First-principles data

compound & space group & case & theory & remark & result & lab value \\
\hline
NaGaVO4 & No. 82 & - & r²SCAN & - & calculated density 3.288 g/cm3; average distance from each atom to its closest neighbor 1.879 Å; a-axis length 5.027 Å; lattice constant c 8.300 Å; mean distance d_avg of the 4 nearest atoms from the Ga site 1.836 Å & - \\
CaPbMo2O8 & No. 82 & - & PET-MAD-S 1.6 (machine-learned potential) & - & directionally averaged lattice thermal conductivity κL at 300 K 1.711 W/(m·K); κL (⊥ c, 300 K) 1.802 W/(m·K); lattice thermal conductivity parallel to c (300 K) 1.527 W/(m·K); isotropic average of the lattice thermal conductivity tensor at 300 K in the absence of isotopic disorder 1.717 W/(m·K) & - \\
rhombohedral Bi2Se3 & - & under uniaxial strain of -1.5% in the [0001] direction & HSE06+D3(BJ) & - & calculated energy gap 0.49 eV & unstrained Bi2Se3 (rhombohedral, R-3m): band gap 0.3 eV (single crystal) \\
KNbO3 & Amm2 & - & HSEsol & - & calculated energy gap 3.24 eV & - \\
Ga3BP3As & No. 38 & - & GGA-PBEsol & doubtful & mean high-frequency relative permittivity 11.53; n_avg (long-wavelength limit, mean over directions) 3.395 & - \\
Li2ReBr4Cl2 & P-1 & - & r²SCAN & not the ground state & total magnetic moment per atom 0.33 μ_B/atom & - \\
W5Ag & No. 65 & - & optB88-vdW & - & V/N 16.5 Å³/atom & - \\
Pd2In3 & P-3m1 & - & PET-OMat-S (machine-learned potential) & - & V/N 20.8 Å³/atom & - \\
TiHfZr2 & No. 123 & in the unit cell of ScHfZr2 & LDA & - & N(E) within ~0.2 eV of EF 1.724 states/eV per atom; ⟨vF⟩ 3.516 10⁵ m/s & - \\
Ba3In2Zn & No. 123 & - & LDA & - & calculated energy gap 0.00 eV & - \\
ZrWN & P31m & - & r²SCAN & - & resistivity ρ at 300 K 38.2 micro-ohm cm & - \\
LaRu2GeAs & I4mm & - & GGA-PBEsol & - & N(E) within ~0.2 eV of EF 0.456 states/eV per atom; shear modulus (VRH average) 76.22 GPa; E_VRH 192.7 GPa; C11 248.1 GPa; C12 110.0 GPa; C13 86.15 GPa & - \\
Sr8PtAu & No. 12 & - & PET-OMat-S (machine-learned potential) & - & polycrystalline shear wave velocity 1.376 km/s; Debye temperature derived from elastic moduli 126.2 K & - \\
Li2SiSSe2 & No. 44 & - & GGA-PBEsol & - & lowest optical phonon frequency at Γ (imaginary shown as negative) 38.57 cm^-1 & - \\
BaSrAg4Ge2Si2 & No. 38 & +1.5% isotropic strain within the (001) plane & r²SCAN & - & longest Ba–neighbour distance in the first coordination sphere 3.522 Å; lattice strain perpendicular to the (001) planes -1.223 % & - \\
Nb2O3 & No. 15 & - & WC & - & calculated energy gap 0.00 eV & - \\
Ti4NiCu & No. 123 & - & GGA-PBEsol & - & bulk elastic modulus 145 GPa & - \\
Ti4AuC2Sb & No. 187 & - & PET-OMat-S (machine-learned potential) & - & E_f -0.69 eV/atom & - \\
BaAg2F8 & No. 97 & - & N12-SX & - & calculated energy gap 3.93 eV & - \\
Bi2OS2 & No. 129 & +1.5% isotropic strain within the (110) plane & HSE06+D3 & without LO-TO splitting & highest phonon wavenumber at q = 0 (without LO–TO splitting) 490 cm^-1 & - \\
CsRbH4N2 & No. 6 & -3% isotropic strain within the (001) plane & GGA-PBEsol & - & lowest optical phonon frequency at Γ (imaginary shown as negative) 44.63 cm^-1; mean high-frequency relative permittivity 3.030; n_avg (long-wavelength limit, mean over directions) 1.741 & - \\
TaWSi2 & Amm2 & - & HSE06 & - & V/N 14.6 Å³/atom & - \\
FeCo2PdN & No. 123 & - & GGA-PBEsol & without LO-TO splitting & highest phonon wavenumber at q = 0 (without LO–TO splitting) 618 cm^-1 & - \\
Fr2RbBiH6 & No. 225 & - & GGA-PBEsol & - & E_f 0.02 eV/atom & - \\
Y2TeSeF2 & No. 12 & under biaxial strain of +1% in the (010) plane, other dimensions fixed & GGA-PBEsol & doubtful & mean high-frequency relative permittivity 6.940; n_avg (long-wavelength limit, mean over directions) 2.634 & - \\
Ba2Ir & No. 186 & - & LDA & - & N(E) within ~0.2 eV of EF 0.690 states/eV per atom & - \\
Y3BiO2S4 & No. 8 & - & GGA-PBEsol & - & electron effective mass m* 0.52 m_0 & - \\
Ca3Si5 & No. 189 & - & PET-OMAD-S (machine-learned potential) & - & shear modulus (VRH average) 43.62 GPa; E_VRH 101.8 GPa; C11 109.0 GPa; C12 12.30 GPa; C13 28.23 GPa; C33 104.5 GPa & - \\
HgZn4STe4 & No. 160 & - & GGA-PBEsol & - & bulk elastic modulus 51 GPa & - \\
Ge5Si3 & Pm & +3.6% biaxial strain in the (001) plane & r²SCAN & - & longest Si–neighbour distance in the first coordination sphere 2.494 Å; lattice strain perpendicular to the (001) planes -1.249 % & - \\
WP2 & C2/m & - & SG4 & - & N(E) within ~0.2 eV of EF 0.270 states/eV per atom & - \\
Ag2ZnGeS2Te2 & No. 42 & - & r²SCAN & - & lowest optical phonon frequency at Γ (imaginary shown as negative) 24.33 cm^-1 & - \\